non-crystalline SiO2 with 4.1 surface OH groups per square nanometer, reaction O-H* + HfCp2Me2 → O-Hf(C5H5)2Me* + CH4 (HfCp2Me2 = bis(cyclopentadienyl)dimethylhafnium) at a full inhibitor layer of butylphosphonic acid (bound by BuPO3H2 + OH* → PC4H10O3* + H2O; 3.4 per nm²), less one molecule per cell,, supercell area 1.45 nm², p_gas = 10 Pa; transition-state theory on optB88-vdW//r2SCAN+rVV10 (remark: not checked against measurements; a higher saddle may lie on the way; one patch of a glass that a learned potential made; the slab has a lower form; with estimated vibrations); log10 of the surface reaction rate constant relative to the adsorbed state, k in s⁻¹, T = 250 °C 3.3
amorphous Si3N4 surface with 4.3 NH2 nm⁻² and 4.3 NH nm⁻², reaction N-H* + Ru(PhEt)(Et-chd) → N-Ru(Et-chd)(PhEt·H)* (Ru(PhEt)(Et-chd) = (1-ethyl-1,4-cyclohexadiene)(ethylbenzene)ruthenium), supercell area 1.16 nm², p_gas = 10 Pa; transition-state theory on optB88-vdW//r2SCAN+rVV10 (remark: r2SCAN+rVV10 missed its lab check on sticking probabilities; a lower path may exist; crowded by its periodic images; its edge-sharing tetrahedra may be unusually reactive; one patch of a glass that a learned potential made; the adsorbed and transition states count from slightly different forms of the surface; the reference surface relaxed to a lower form; the slab has a lower form; with estimated vibrations); log10 of the surface reaction rate constant relative to the adsorbed state, k in s⁻¹, T = 250 °C -5.4